Simulation summary

crystal	system	method	remark	average initial-state contribution to the Ta 4f binding-energy shift, measured from the mean line 3 to 5.5 Å into the amorphous Ta2O5 from the metal [eV]	min. initial-state Ta 4f BE shift vs. the mean BE in a-Ta2O5, 3–5.5 Å from the metal [eV]	maximum initial-state Ta 4f core-level shift relative to the mean line in amorphous Ta2O5 3 to 5.5 Å from the metal [eV]
amorphous Ta2O5 between TiN(001) electrodes	model's 7 Ta atoms bonded to five O in the amorphous Ta2O5 in a stack	PBEsol on r²SCAN geometries	atoms' shifts narrowly missed their lab check; one small model of the interface; the shift's zero is unsure by a few tenths of an eV	-0.04	-0.27	0.15